First-principles data

r2SCAN+rVV10 predicts that a bilayer of GaSe-type Ga2SSe (S-Ga-Ga-Se from the bottom) on ZrS2 in AbC BccB stacking (sites lettered from the bottom, anions in capitals, strained to a common lattice) (remark: not checked against measurements) has a VB maximum position w.r.t. the vacuum above the slab (at 0.17 of the Γ→K segment) of -6.061 eV, a layer-projected weight of the valence band maximum (VBM) on layer 1 from the bottom of 10 %, a layer-projected weight of the valence band maximum (VBM) on layer 2 from the bottom of 90 %, an E_CBM(M) − E_vac (top side) of -5.062 eV, a fraction of the CBM state localized on layer 1 from the bottom of 99 % and a fraction of the CBM state localized on layer 2 from the bottom of 1 %.

DFT-PBEsol gives the band of the O-H stretch of OH bonded to Ga and Si (one mode per cell) at the reacting site after the step O-SiH2(NHtBu)* + H2O → O-SiH2(OH)* + tBuNH2 (earlier: SiH2(NHtBu)2 binds at O-H and loses NHtBu as tBuNH2) on a-InGaZnO4 surface at a coverage of 6.9 OH/nm² (in-plane cell area of 1.2 nm²) (remark: one small patch, and a learned potential made the glass; the product may have lower forms) an average length of the stretching bonds of 0.980 Å.

rev-vdW-DF2 predicts that Al(CH3)3* → Al(CH3)2* + CH3* over Rh(111) precovered with acetylacetonate at 1.3 nm⁻² (1.57 nm² cell, acac: acetylacetonate) (remark: this method missed its lab check on clean surfaces' barriers; the top lies below the separated reactants or products) has an activation energy (Ea) relative to the adsorbed reactant state of -0.02 eV and an apparent activation energy relative to the gas-phase reactant of -2.18 eV.

ωB97M-V/C-PCM//B3LYP-D4 gives H3PO4-induced Si–N bond rupture in SiH3–NHSiH3 (a model compound for polysilazane or hydrogen-rich nitride) in aqueous media (3 additional explicit H₂O, etchant at 1 mol L⁻¹, associative reaction path) (remark: this method missed its lab check; no saddle was found, so a constrained structure stands in for it) a Gibbs energy of activation Δ‡G for TS1 measured from the isolated reactants (formation of the Si-O bond, 25 °C) of 58.1 kJ/mol.

rev-vdW-DF2 predicts that an ordered monolayer of the thiol C8H18S (R-SH → RS* + ½ H2, R = octyl) on bare tetragonal W2N(001), of the β-Mo2N type (coverage 3.64 molecules nm⁻², 2 per surface cell) has a no. of gauche bonds in tails of 0 per cell, an average number of bonds anchoring the adsorbate to the surface of 2 per molecule and an avg. bond length, adsorbate S to substrate W of 2.54 Å.

RPBE on rescaled rev-vdW-DF2 geometries gives H-substituted RhAl(110) (one Al replaced in the terminating Al/Rh plane) (H off-centre in the vacancy, vacancy formation energy included) (remark: the same calculation in rev-vdW-DF2 missed its lab check on pure metals) a substitution energy E_sub, H on Al site, μ_H = ½ μ(H2, gas), μ_Al = μ(bulk Al) of 2.33 eV and a segregation energy relative to the equivalent site 4.3 Å below the surface (negative if this site is favored) of -0.47 eV.

r2SCAN+rVV10 gives the reaction O-Zr(C5H5)(NMe2)2* + H2O → O-Zr(C5H5)(NMe2)(OH)* + HNMe2 (co-reactant's ligand exchange; following O-H* + ZrCp(NMe2)3 → O-Zr(C5H5)(NMe2)2* + HNMe2; the grafted Zr is bonded to one O and one OH of the surface) on hydroxylated hexagonal La2O3(0001), with 10.0 OH per nm² (1.20 nm² cell) (remark: not checked against measurements) an adsorption energy before reaction (negative if bound) of -0.88 eV, a ΔE_rxn from the separated reactants to the separated products of -0.95 eV, a ΔE_rxn from the separated reactants to the adsorbed products, prior to desorption of -1.12 eV and an energy cost of desorbing the gaseous product from the surface of 0.17 eV.

ωB97X-D3(BJ) gives gaseous RuH(hfac)(CO)2⁻ (doublet, anion of: dicarbonyl(hexafluoroacetylacetonato)hydridoruthenium) a net Hirshfeld charge on the Ru atom of 0.39 e, a partial charge (Hirshfeld) of the lone H on central Ru of -0.05 e, a summed Hirshfeld atomic charges of the hexafluoroacetylacetonato ligand of -1.08 e, a charge per CO ligand (Hirshfeld) of -0.13 e, a Hirshfeld spin population on the Ru atom of 0.01 and a Hirshfeld Nα − Nβ for the terminal H on the central Ru of 0.00.